Within DFT (r2SCAN), ZrCuP2 (space group P4/nmm) is found to have an average volume per atom of 15.1 A^3/atom.

Within DFT (r2SCAN), Al4IrNiY2 (space group Amm2) is found to have an imaginary part of the interband dielectric function at 3 eV of 12 and an imaginary part of the interband dielectric function at 5 eV of 8.3.

Within hybrid DFT (HSE06), FeNd3O6 (space group Cmc2_1) (remark: 4f levels left out) is found to have a calculated VBM–CBM gap of 4.27 eV.

SnAs (space group I4mm) was studied in r2SCAN+rVV10, where its calculated VBM–CBM gap equals 0.00 eV.

Within DFT (r2SCAN), PtLa4Si3 (space group Pmm2) is found to have a total DOS at the Fermi energy calculated with SOC of 0.61 per eV per atom and a cohesion energy calculated with SO coupling of 5.20 eV atom⁻¹.

Within r2SCAN+rVV10, NpMnBa3S6 (space group R-3c) is found to have a maximum integrated spin magnetization within an atomic sphere of 4.28 Bohr magnetons and an energy of the lowest competing magnetic order relative to the lowest altermagnetic order of -4.0 meV per magnetic atom.

Cs2RbPaO4 (space group P2/m) was studied in DFT (r2SCAN), where its average QTAIM charge of Cs equals 0.81 e, its average QTAIM charge of Rb equals 0.82 e, its average QTAIM charge of Pa equals 2.84 e and its average QTAIM charge of O equals -1.32 e.

Within r2SCAN+U, Co3Sr2O8 (space group P-1) is found to have an elastic stiffness constant C44 of 25.1 GPa, an elastic stiffness constant C55 of 66.0 GPa, an elastic stiffness constant C66 of 63.8 GPa, an elastic stiffness constant C14 of -2.9 GPa, an elastic stiffness constant C15 of -5.9 GPa and an elastic stiffness constant C16 of -5.1 GPa.